Simulation summary

r2SCAN+rVV10//PBE0-D3(BJ) gives the gas-phase reaction Al(C2H5)2Cp → AlH(C2H5)Cp + C2H4 (remark: the same calculation in ωB97M-V missed its lab check) a molar enthalpy of reaction at 298 K of 125.6 kJ/mol.

r2SCAN+rVV10//PBE0-D3(BJ) predicts that the gas-phase reaction SiH3Br → SiH3 + Br (remark: not checked against measurements) has a molar enthalpy of reaction at 298 K of 375.8 kJ/mol.

ωB97M(2)//PBE0-D3(BJ) gives the gas-phase reaction Co(dmap)2 + H2O → Co(OH)(dmap) + Hdmap (dmap: 1-dimethylamino-2-propoxo) (remark: not checked against measurements) a reaction enthalpy change, ΔH_rxn (298 K) of 141.2 kJ/mol.

ωB97M-V//PBE0-D3(BJ) gives the gas-phase reaction SiF2I2 → SiF2 + I2 (remark: not checked against measurements) a molar enthalpy of reaction at 298 K of 265.6 kJ/mol.

CCSD(T)//PBE0-D3(BJ) predicts that the gas-phase reaction Al(dmap)(CH3)2 → Al(CH3N(CH3)CHCH(CH3)O)(CH3) + CH4 (dmap: 1-dimethylamino-2-propoxide) (remark: not checked against measurements) has a molar enthalpy of reaction at 298 K of 163.5 kJ/mol.

ωB97M-V//ωB97X-D3(BJ) gives the gas-phase oxidative addition Mo(CH2CHCH2)Cp(CO) + H2 → MoH2(CH2CHCH2)Cp(CO) (remark: this method missed its lab check on transition metals' reaction enthalpies) an enthalpy change from reactants to products at 298 K of -91.1 kJ/mol, a reaction free energy ΔG at 100 °C and 1 bar of -42.6 kJ/mol, a reaction free energy ΔG at 200 °C and 1 bar of -29.1 kJ/mol, a reaction free energy ΔG at 300 °C and 1 bar of -15.4 kJ/mol and a reaction free energy ΔG at 400 °C and 1 bar of -1.6 kJ/mol.

CCSD(T)//ωB97X-D3(BJ) gives the gas-phase protolysis In(CH3)3 + N2H4 → In(NH2NH)(CH3)2 + CH4 an enthalpy change from reactants to products at 298 K of -48.3 kJ/mol.

ωB97M(2)//PBE0-D3(BJ) predicts that the gas-phase reaction PI3 + NH3 → PI2(NH2) + HI (remark: not checked against measurements) has a reaction enthalpy change, ΔH_rxn (298 K) of 16.2 kJ/mol.